First-principles data

## trigonal Sn₃Sr₉O₂ in P3̄m1
HSE06, harmonic results
lowest optical phonon at Γ (negative if imaginary) by HSE06: 36 cm⁻¹
highest phonon at Γ without the LO shift by HSE06: 297 cm⁻¹
lowest phonon among the waves that double the cell (negative if imaginary) by HSE06: -19 cm⁻¹
most imaginary phonon (negative, or 0 if there is none) by HSE06: -19 cm⁻¹
top of the phonon spectrum by HSE06: 311 cm⁻¹